Simulation summary

According to WC, HfWS5 in I4mm (at 3 GPa) has a DOS within ~0.2 eV of E$_F$ of 0.452 states/eV per atom. According to GGA-PBEsol, rhombohedral GeSb$_2$Te$_4$ in R$\bar{3}$m (+0.5% biaxial strain in the (0001) plane) (remark: doubtful) has a DOS within ~0.2 eV of E$_F$ of 0.336 states/eV per atom. According to GGA-PBE, tetragonal Ge$_2$Sn$_3$ in P4/mbm has a DOS within ~0.2 eV of E$_F$ of 0.492 states/eV per atom. According to revTPSS, hexagonal AlGaNSb in P$\bar{6}$m2 (remark: doubtful) has a DOS within ~0.2 eV of E$_F$ of 0.169 states/eV per atom. At the PBE+D3(BJ) level, trigonal S$_3$SeTi$_2$ in P3m1 shows a DOS within ~0.2 eV of E$_F$ of 0.224 states/eV per atom. According to r²SCAN, monoclinic PtTaTe$_4$ in P2/m has a DOS within ~0.2 eV of E$_F$ of 0.565 states/eV per atom. According to GGA-PBEsol, monoclinic NbTaW$_2$ in P2/m (+2% biaxial strain in the (001) plane, other dimensions held) has a DOS within ~0.2 eV of E$_F$ of 0.735 states/eV per atom, a strain energy of 21.36 meV/atom and a direction-averaged in-plane stress σ$_{ip}$ (positive for tension) of 10.29 GPa. At the GGA-PBEsol level, cubic HgMnNi$_2$ in Fm$\bar{3}$m shows a DOS within ~0.2 eV of E$_F$ of 0.682 states/eV per atom, an average Fermi velocity of 4.247 10⁵ m/s, a spin polarization near E$_F$ of -39.90 % and a largest local magnetic moment (spin contribution) of 3.548 μB. At the GGA-PBE level, an isolated sheet of MoSe$_4$Ta (-1.5% uniaxial strain in its plane, at right angles to a shortest lattice vector) shows a DOS within ~0.2 eV of E$_F$ of 0.597 states/eV per atom, a strain energy of 2.262 meV/atom and a uniaxial stress (tension positive) of -1.419 N/m. According to GGA-PBE, monoclinic PtSi$_4$Ti$_3$ in Pm (+3% biaxial strain in the (001) plane) has a DOS within ~0.2 eV of E$_F$ of 0.706 states/eV per atom, a strain energy of 14.03 meV/atom and a direction-averaged in-plane stress σ$_{ip}$ (positive for tension) of 4.774 GPa. At the GGA-PBEsol level, rhombohedral CoNiO$_2$ in R$\bar{3}$m (+2.25% biaxial strain in the (0001) plane, other dimensions held) (remark: doubtful) shows a DOS within ~0.2 eV of E$_F$ of 0.475 states/eV per atom. According to GGA-PBEsol, hexagonal Co$_2$IrNi in P$\bar{6}$m2 (on the lattice of FeCo2Ni) has a DOS within ~0.2 eV of E$_F$ of 1.330 states/eV per atom, an average Fermi velocity of 2.737 10⁵ m/s, a spin polarization near E$_F$ of -17.55 %, a largest local magnetic moment (spin contribution) of 1.485 μB, an intraband plasma frequency ω$_p$ (isotropic average) of 6.139 eV and an ab-plane unscreened plasma frequency of 6.599 eV. At the PW91 level, tetragonal NiPd$_2$PtSi$_4$ in P4mm (-3.6% biaxial strain in the (001) plane) (remark: doubtful: the k-mesh, or the interpolation on it, may be too coarse) shows a DOS within ~0.2 eV of E$_F$ of 0.285 states/eV per atom. At the GGA-PBEsol level, monoclinic AlZn in Cm (-0.5% biaxial strain in the (001) plane) shows a DOS within ~0.2 eV of E$_F$ of 0.317 states/eV per atom. According to DFT-LDA, cubic IrRu in Pm$\bar{3}$m has a DOS within ~0.2 eV of E$_F$ of 2.179 states/eV per atom, an average Fermi velocity of 2.766 10⁵ m/s and a largest local magnetic moment (spin contribution) of 0.001 μB. According to r²SCAN, orthorhombic NiOSrTe in Cmcm has a DOS within ~0.2 eV of E$_F$ of 0.275 states/eV per atom.